Calculated properties

InGaSSe [Cm] was studied in r²SCAN+D3(BJ), where its hole effective mass (harmonic mean over directions) equals 0.335 m0.